Computed values

Task: estimate the r2SCAN meta-GGA result for a Ge dangling bond (backed by two Si and one Ge) with added OH near the interface of SiO2 on relaxed Si0.5Ge0.5(001) (0.5 angstroms inside the Si0.5Ge0.5 from interface 2) (remark: one site in one model; one charge is only metastable; a lower structure may be missing; the passivant doesn't stay bonded at the defect; the defect moves or rebonds away from this site; its rebonding leaves an atom further out short of a bond; the same calculation in HSE06 missed its lab check).
Answer: ε(0/-2) − E_VBM, Si0.5Ge0.5 0.88 eV